{"formula": "tetragonal InCd2KS4", "sg": "I-42m, No. 121", "xc": "r²SCAN", "remark": "doubtful: it relaxed to a cell whose proportions differ from the given one's by over 8%", "elastic stiffness constant C13 [GPa]": 38.31, "elastic stiffness constant C33 [GPa]": 26.25, "elastic stiffness constant C44 [GPa]": 15.85, "ν_H": 0.375, "longitudinal wave speed c_L in a polycrystal [km s⁻¹]": 3.388, "polycrystalline transverse sound velocity [km s⁻¹]": 1.515}
{"formula": "cubic Ni3ZnS4", "sg": "P-43m, No. 215", "xc": "PBEsol", "average DOS within approximately ±0.2 eV of the Fermi level [states/eV per atom]": 0.857, "arithmetic mean of the Voigt and Reuss shear moduli [GPa]": 24.27, "aggregate Young's modulus Y (VRH) [GPa]": 63.03, "elastic stiffness constant C11 [GPa]": 89.89, "elastic stiffness constant C12 [GPa]": 33.27, "elastic stiffness constant C44 [GPa]": 21.90}
{"formula": "monoclinic C3HClTe3", "sg": "P21/c, No. 14", "case": "at 4 GPa", "xc": "r2SCAN+D3(BJ)", "unit-cell parameter a [Å]": 3.952, "cell parameter along the b axis [Å]": 11.02, "unit-cell parameter c [Å]": 14.18, "crystal density [g/cm³]": 4.898, "mean nearest-neighbour distance [Å]": 1.673}
{"formula": "monoclinic GaAgMgTe3", "sg": "Cm, No. 8", "xc": "r²SCAN", "remark": "doubtful", "hole eff. mass (directional harmonic avg.) [mₑ]": 0.604}
{"formula": "cubic perovskite CdCsF3", "xc": "HSE06", "electron effective mass [mₑ]": 0.42}
{"formula": "In3Al2N4As", "sg": "Imm2", "case": "+1.6% biaxial strain in the (001) plane", "xc": "r²SCAN", "unit-cell parameter a [Å]": 3.480, "cell parameter along the b axis [Å]": 3.637, "unit-cell parameter c [Å]": 24.62, "crystal density [g/cm³]": 5.643, "mean nearest-neighbour distance [Å]": 2.087, "shortest bond length from In to its first coordination sphere [Å]": 2.162}
{"formula": "Ag2HgSnS2Se2", "sg": "Cm", "xc": "B3PW91", "remark": "doubtful", "absorption index k at 589 nm": 0.455}
{"formula": "hexagonal GdRbS2", "sg": "P63/mmc, No. 194", "xc": "PBEsol+SOC", "maximum local spin moment [Bohr magnetons]": 6.734, "largest orbital moment magnitude on any atom [Bohr magnetons]": 0.031}
{"formula": "tetragonal Pd4Ti3", "sg": "I4/mmm, No. 139", "xc": "HSE06", "formation energy [eV per atom]": -0.68}
{"formula": "In2GaPAs2", "sg": "I-4m2", "xc": "r²SCAN", "hole eff. mass (directional harmonic avg.) [mₑ]": 0.092, "arithmetic mean of the Voigt and Reuss shear moduli [GPa]": 35.84, "aggregate Young's modulus Y (VRH) [GPa]": 90.88, "elastic stiffness constant C11 [GPa]": 119.6, "elastic stiffness constant C12 [GPa]": 25.92}
{"formula": "Ag7Ge", "sg": "Fm-3m", "case": "-0.5% biaxial strain in the (001) plane", "xc": "PET-OMAD-S (machine-learned potential)", "strain energy per atom [meV atom⁻¹]": 0.248, "mean in-plane stress (negative in compression) [GPa]": -0.471}
{"formula": "tetragonal Al4CuNi5", "sg": "P4/mmm, No. 123", "xc": "BEEF-vdW", "remark": "doubtful", "average DOS within approximately ±0.2 eV of the Fermi level [states/eV per atom]": 0.492}